{"compound": "non-crystalline In–Ga–Zn oxide with [In]:[Ga]:[Zn] = 1:2:1", "system": "In atom (bonded to 5 O at 2.06 to 2.19 Å), defect-free, quenched sample 5", "method": "r²SCAN with semicore states", "remark": "such values missed their lab check, which had only other elements; a learned potential made the glass", "quadrupole coupling C_Q of ¹¹⁵In [MHz]": 360}
{"compound": "amorphous In-Ga-Zn oxide (In:Ga:Zn = 1:1:2)", "system": "In atom (bonded to 4 O; to 5 O without the defect; 3.94 Å from the defect) at an O vacancy with one H 2.2 Å away (charge -1; as H on metal; the missing O was bonded to 2 Ga and 1 Zn; the metals nearest to the vacant site are Ga at 1.6 Å, Zn at 1.7 Å, Ga at 2.7 Å, Zn at 3.1 Å and Zn at 3.2 Å)", "method": "LAK on r²SCAN geometries", "remark": "such values missed their lab check, which had only other elements; a learned potential made the glass; metals trap two of the electrons, and in HSE06 such forms are almost never as stable as charge +1; includes a lasting rearrangement of the glass", "quadrupole coupling C_Q of ¹¹⁵In [MHz]": -313}
{"compound": "non-crystalline In–Ga–Zn oxide with [In]:[Ga]:[Zn] = 10:1:1", "system": "In atom (bonded to 5 O; 3.12 Å from the defect) at interstitial H (charge -1; as H on metal; nearest metals Ga at 1.6 Å, In at 2.9 Å, In at 3.1 Å, Zn at 3.2 Å and In at 3.3 Å)", "method": "HSE06 on r²SCAN geometries", "remark": "such values missed their lab check, which had only other elements; a learned potential made the glass; the structure isn't a minimum in HSE06; usually not the lowest form at this charge; the sign means little, as η is near 1", "quadrupole coupling C_Q of ¹¹⁵In [MHz]": -87}
{"compound": "non-crystalline In-Ga oxide of metal composition In:Ga = 1:5", "system": "In atom (bonded to 6 O; 3.47 Å from the defect) at interstitial H (charge -1; as a hydroxyl; nearest metals Ga at 2.6 Å, Ga at 2.7 Å, Ga at 2.8 Å, Ga at 2.9 Å and Ga at 3.0 Å)", "method": "r2SCAN meta-GGA", "remark": "such values missed their lab check, which had only other elements; a learned potential made the glass; metals trap two of the electrons, and in HSE06 such forms are almost never as stable as charge +1; includes a lasting rearrangement of the glass", "quadrupole coupling C_Q of ¹¹⁵In [MHz]": -177, "field-gradient asymmetry η": 0.79}
{"compound": "non-crystalline In-Zn oxide of metal composition In:Zn = 2:1", "system": "In atom (bonded to 6 O; 3.04 Å from the defect) at interstitial H (charge -1; as a hydroxyl; nearest metals Zn at 2.4 Å, In at 2.5 Å, Zn at 2.8 Å, Zn at 2.8 Å and Zn at 2.9 Å)", "method": "r2SCAN meta-GGA", "remark": "such values missed their lab check, which had only other elements; a learned potential made the glass; it may ionize in a larger cell; metals trap two of the electrons, and in HSE06 such forms are almost never as stable as charge +1; includes a lasting rearrangement of the glass", "quadrupole coupling C_Q of ¹¹⁵In [MHz]": -219, "field-gradient asymmetry η": 0.70}
{"compound": "non-crystalline In–Ga–Zn oxide with [In]:[Ga]:[Zn] = 2:1:2", "system": "In atom (bonded to 4 O; to 5 O without the defect; 2.30 Å from the defect) at an O vacancy (charge +2; the missing O was bonded to 2 In and 1 Zn; nearest metals In at 2.2 Å, In at 2.3 Å, Zn at 2.5 Å, Zn at 2.9 Å and Ga at 3.5 Å)", "method": "LAK on r²SCAN geometries", "remark": "such values missed their lab check, which had only other elements; a learned potential made the glass", "quadrupole coupling C_Q of ¹¹⁵In [MHz]": 246}
{"compound": "amorphous In-Ga oxide (In:Ga = 1:1)", "system": "In atom (bonded to 6 O; 3.84 Å from the defect) at an O vacancy holding one H (charge +1; as H on metal; the missing O was bonded to 3 In and 1 Ga; nearest metals Ga at 1.9 Å, In at 2.3 Å, In at 2.6 Å, In at 2.7 Å and Ga at 3.6 Å)", "method": "r2SCAN meta-GGA", "remark": "such values missed their lab check, which had only other elements; a learned potential made the glass", "quadrupole coupling C_Q of ¹¹⁵In [MHz]": 220, "field-gradient asymmetry η": 0.46}
{"compound": "amorphous In-Ga-Zn oxide (In:Ga:Zn = 1:4:1)", "system": "In atom (bonded to 6 O; 3.28 Å from the defect) at an O vacancy holding one H (charge +1; as H on metal; the missing O was bonded to 1 In, 1 Ga and 2 Zn; nearest metals Zn at 1.9 Å, Zn at 1.9 Å, In at 2.2 Å, Ga at 2.5 Å and Ga at 3.6 Å)", "method": "r2SCAN meta-GGA", "remark": "such values missed their lab check, which had only other elements; a learned potential made the glass; the sign means little, as η is near 1", "quadrupole coupling C_Q of ¹¹⁵In [MHz]": 257, "field-gradient asymmetry η": 0.91}
{"compound": "am-In2O3", "system": "In atom (bonded to 4 O at 2.02 to 2.13 Å), defect-free, quenched sample 6", "method": "r²SCAN with semicore states", "remark": "such values missed their lab check, which had only other elements; a learned potential made the glass", "quadrupole coupling C_Q of ¹¹⁵In [MHz]": 179}
{"compound": "non-crystalline In–Ga–Zn oxide with [In]:[Ga]:[Zn] = 3:1:1", "system": "In atom (bonded to 5 O; 3.58 Å from the defect) at interstitial H (charge -1; as a hydroxyl; nearest metals In at 2.6 Å, Zn at 2.8 Å, In at 2.8 Å, In at 2.9 Å and In at 3.0 Å)", "method": "r2SCAN meta-GGA", "remark": "such values missed their lab check, which had only other elements; a learned potential made the glass; it may ionize in a larger cell; metals trap two of the electrons, and in HSE06 such forms are almost never as stable as charge +1; includes a lasting rearrangement of the glass", "quadrupole coupling C_Q of ¹¹⁵In [MHz]": 226, "field-gradient asymmetry η": 0.48}
{"compound": "non-crystalline In-Ga oxide of metal composition In:Ga = 2:1", "system": "In atom (bonded to 7 O; 2.80 Å from the defect) at interstitial H (charge +1; as a hydroxyl; nearest metals In at 2.3 Å, In at 2.5 Å, In at 2.8 Å, In at 2.8 Å and In at 2.8 Å)", "method": "r2SCAN meta-GGA", "remark": "such values missed their lab check, which had only other elements; a learned potential made the glass", "quadrupole coupling C_Q of ¹¹⁵In [MHz]": 244, "field-gradient asymmetry η": 0.41}
{"compound": "non-crystalline In-Ga oxide of metal composition In:Ga = 3:1", "system": "In atom (bonded to 6 O; 3.33 Å from the defect) at interstitial H (charge -1; as H on metal; nearest metals In at 1.8 Å, In at 1.9 Å, In at 2.9 Å, In at 3.2 Å and In at 3.3 Å)", "method": "r2SCAN meta-GGA", "remark": "such values missed their lab check, which had only other elements; a learned potential made the glass; usually not the lowest form at this charge", "quadrupole coupling C_Q of ¹¹⁵In [MHz]": 122, "field-gradient asymmetry η": 0.68}
{"compound": "non-crystalline In–Ga–Zn oxide with [In]:[Ga]:[Zn] = 3:2:1", "system": "In atom (bonded to 5 O; 3.17 Å from the defect) at interstitial H (charge -1; as a hydroxyl; nearest metals Ga at 2.4 Å, In at 2.8 Å, In at 3.0 Å, In at 3.2 Å and Ga at 3.2 Å)", "method": "r2SCAN meta-GGA", "remark": "such values missed their lab check, which had only other elements; a learned potential made the glass; it may ionize in a larger cell; metals trap two of the electrons, and in HSE06 such forms are almost never as stable as charge +1; includes a lasting rearrangement of the glass", "quadrupole coupling C_Q of ¹¹⁵In [MHz]": 204, "field-gradient asymmetry η": 0.75}
{"compound": "non-crystalline In-Zn oxide of metal composition In:Zn = 1:2", "system": "In atom (bonded to 5 O; to 4 O without the defect; 2.99 Å from the defect) at an O vacancy (charge 0; the missing O was bonded to 1 In and 3 Zn; nearest metals Zn at 1.7 Å, Zn at 1.8 Å, In at 2.2 Å, Zn at 2.7 Å and In at 3.0 Å)", "method": "LAK on r²SCAN geometries", "remark": "such values missed their lab check, which had only other elements; a learned potential made the glass; it may ionize in a larger cell; includes a lasting rearrangement of the glass", "quadrupole coupling C_Q of ¹¹⁵In [MHz]": -286}
{"compound": "amorphous In-Ga-Zn oxide (In:Ga:Zn = 2:3:1)", "system": "In atom (bonded to 5 O; 2.47 Å from the defect) at an O vacancy (charge 0; the missing O was bonded to 2 Ga and 1 Zn; nearest metals Ga at 1.5 Å, Zn at 1.8 Å, In at 2.5 Å, Ga at 3.0 Å and Zn at 3.2 Å)", "method": "r2SCAN meta-GGA", "remark": "such values missed their lab check, which had only other elements; a learned potential made the glass; the sign means little, as η is near 1", "quadrupole coupling C_Q of ¹¹⁵In [MHz]": -309, "field-gradient asymmetry η": 0.90}
{"compound": "non-crystalline In–Ga–Zn oxide with [In]:[Ga]:[Zn] = 1:3:6", "system": "In atom (bonded to 6 O; 2.77 Å from the defect) at interstitial H (charge +1; as a hydroxyl; nearest metals Zn at 2.3 Å, Zn at 2.4 Å, Zn at 2.5 Å, Zn at 2.6 Å and In at 2.8 Å)", "method": "HSE06 on r²SCAN geometries", "remark": "such values missed their lab check, which had only other elements; a learned potential made the glass; includes a lasting rearrangement of the glass", "quadrupole coupling C_Q of ¹¹⁵In [MHz]": 246}
{"compound": "non-crystalline In-Ga oxide of metal composition In:Ga = 1:2", "system": "In atom (bonded to 6 O; 3.13 Å from the defect) at interstitial H (charge -1; as a hydroxyl; nearest metals Ga at 2.5 Å, Ga at 2.6 Å, In at 2.9 Å, In at 3.1 Å and Ga at 3.3 Å)", "method": "LAK on r²SCAN geometries", "remark": "such values missed their lab check, which had only other elements; a learned potential made the glass; it may ionize in a larger cell; metals trap two of the electrons, and in HSE06 such forms are almost never as stable as charge +1", "quadrupole coupling C_Q of ¹¹⁵In [MHz]": 227}
{"compound": "non-crystalline In–Ga–Zn oxide with [In]:[Ga]:[Zn] = 5:1:3", "system": "In atom (bonded to 6 O; 3.86 Å from the defect) at an O vacancy with one H 2.5 Å away (charge -1; as H on metal; the missing O was bonded to 2 In, 1 Ga and 1 Zn; the metals nearest to the vacant site are In at 1.8 Å, In at 1.9 Å, In at 2.7 Å, In at 3.3 Å and Ga at 3.6 Å)", "method": "LAK on r²SCAN geometries", "remark": "such values missed their lab check, which had only other elements; a learned potential made the glass; it may ionize in a larger cell; metals trap two of the electrons, and in HSE06 such forms are almost never as stable as charge +1", "quadrupole coupling C_Q of ¹¹⁵In [MHz]": 219}
{"compound": "non-crystalline In–Ga–Zn oxide with [In]:[Ga]:[Zn] = 2:1:1", "system": "In atom (bonded to 6 O; 2.50 Å from the defect) at interstitial H (charge -1; as a hydroxyl; nearest metals Ga at 2.4 Å, In at 2.5 Å, Ga at 2.7 Å, Zn at 2.7 Å and In at 2.7 Å)", "method": "LAK on r²SCAN geometries", "remark": "such values missed their lab check, which had only other elements; a learned potential made the glass; metals trap two of the electrons, and in HSE06 such forms are almost never as stable as charge +1; includes a lasting rearrangement of the glass", "quadrupole coupling C_Q of ¹¹⁵In [MHz]": -73}
{"compound": "amorphous In-Ga-Zn oxide (In:Ga:Zn = 2:1:3)", "system": "In atom (bonded to 5 O; 3.76 Å from the defect) at interstitial H (charge -1; as H on metal; nearest metals Zn at 1.5 Å, Zn at 1.8 Å, Zn at 1.9 Å, Zn at 2.9 Å and Zn at 3.4 Å)", "method": "LAK on r²SCAN geometries", "remark": "such values missed their lab check, which had only other elements; a learned potential made the glass; usually not the lowest form at this charge; includes a lasting rearrangement of the glass; the sign means little, as η is near 1", "quadrupole coupling C_Q of ¹¹⁵In [MHz]": -295}
{"compound": "non-crystalline In-Zn oxide of metal composition In:Zn = 5:1", "system": "In atom (bonded to 5 O at 2.02 to 2.36 Å), defect-free, quenched sample 4", "method": "LAK on r²SCAN geometries", "remark": "such values missed their lab check, which had only other elements; a learned potential made the glass; the sign means little, as η is near 1", "quadrupole coupling C_Q of ¹¹⁵In [MHz]": 323}
{"compound": "non-crystalline In–Ga–Zn oxide with [In]:[Ga]:[Zn] = 4:1:1", "system": "In atom (bonded to 4 O at 2.03 to 2.20 Å), defect-free, quenched sample 6", "method": "LAK on r²SCAN geometries", "remark": "such values missed their lab check, which had only other elements; a learned potential made the glass; the sign means little, as η is near 1", "quadrupole coupling C_Q of ¹¹⁵In [MHz]": -297}
{"compound": "non-crystalline In–Ga–Zn oxide with [In]:[Ga]:[Zn] = 5:1:6", "system": "In atom (with a share of the trapped electrons; neighbours O at 2.25, 2.26, 2.34, 2.34 and 2.43 Å; nearest metal Zn at 2.97 Å; 2.41 Å from the defect) at interstitial H (charge -1; as a hydroxyl; nearest metals Zn at 2.4 Å, In at 2.4 Å, Zn at 2.4 Å, In at 2.5 Å and Zn at 2.9 Å)", "method": "r2SCAN meta-GGA", "remark": "such values missed their lab check, which had only other elements; a learned potential made the glass; the structure isn't a minimum in HSE06; it may ionize in a larger cell; metals trap two of the electrons, and in HSE06 such forms are almost never as stable as charge +1", "quadrupole coupling C_Q of ¹¹⁵In [MHz]": -160, "field-gradient asymmetry η": 0.26}
{"compound": "low-density amorphous InGaZnO4 (5.53 g/cm³)", "system": "In atom (with a share of the trapped electrons; neighbours O at 2.12, 2.18, 2.25 and 2.41 Å; nearest metal In at 2.84 Å; 1.97 Å from the defect) at an O vacancy with one H 2.5 Å away (charge -1; as H on metal; the missing O was bonded to 4 In; the metals nearest to the vacant site are In at 1.9 Å, In at 2.0 Å, In at 2.5 Å, In at 2.7 Å and Ga at 3.6 Å)", "method": "HSE06 on r²SCAN geometries", "remark": "such values missed their lab check, which had only other elements; a learned potential made the glass; metals trap two of the electrons, and in HSE06 such forms are almost never as stable as charge +1; includes a lasting rearrangement of the glass", "quadrupole coupling C_Q of ¹¹⁵In [MHz]": -279, "field-gradient asymmetry η": 0.86}
{"compound": "amorphous In-Zn oxide (In:Zn = 1:1)", "system": "In atom (neighbours O at 2.08, 2.11, 2.27, 2.28, 2.28 and 2.39 Å; nearest metal Zn at 3.12 Å; 3.11 Å from the defect) at interstitial H (charge +1; as a hydroxyl; nearest metals Zn at 2.5 Å, In at 2.6 Å, In at 2.6 Å, In at 2.7 Å and In at 3.1 Å)", "method": "LAK on r²SCAN geometries", "remark": "such values missed their lab check, which had only other elements; a learned potential made the glass; includes a lasting rearrangement of the glass; the sign means little, as η is near 1", "quadrupole coupling C_Q of ¹¹⁵In [MHz]": -296, "field-gradient asymmetry η": 0.96}